Computed values

| crystal | system | method | remark | result |
|---|---|---|---|---|
| loss of one H atom from adsorbed CH3CH to the Rh(100) surface, leaving CH2CH* and H* | - | RPBE//rev-vdW-DF2 | not checked against measurements | reaction energy for separately adsorbed reactants and products -0.08 eV |
| 2×1-reconstructed Ge(001), otherwise H-terminated | reaction PH2* + H* → PH* + H2(g) (elimination from an adsorbed fragment; the group's H leaves with the other site's H) at neighbouring atoms of two dimers in one row (Ge-PH2 and Ge-H), 2.56 nm² surface cell | HSE06-D3(BJ)//r²SCAN+rVV10 | not checked against measurements | E_rxn to the isolated products, best site sampled 1.44 eV |
| dissociation step *CHC(O)CCHCHC → *CCHCHCCO + *CH on the (111) facet of Pt | - | RPBE//rev-vdW-DF2 | not checked against measurements | reaction energy for separately adsorbed reactants and products -0.67 eV |
| clean (0001) surface of Ru | reaction AlHMe2 → AlMe2* + H* (dissociative adsorption), 1.01 nm² surface cell | rev-vdW-DF2//r²SCAN+rVV10 | not checked against measurements; other bonds change too | energy of the product relative to the separated reactants -3.26 eV |
| hydrogen loss from adsorbed HN(CH3)2 (HN(CH3)2* → N(CH3)2* + H*) on the Mo/Si-terminated (110) slab of tetragonal MoSi2 | - | r²SCAN+rVV10//rev-vdW-DF2 | not checked against measurements | reaction energy for separately adsorbed reactants and products 0.44 eV |
| reaction Al(CH3CH(CH2)CH3)3Cl* → Al(CH3CH(CH2)CH3)3* + Cl* on Al/Cu-terminated θ-CuAl2(101) | - | RPBE//rev-vdW-DF2 | this method puts whole depositions too far uphill | reaction energy for separately adsorbed reactants and products 0.01 eV |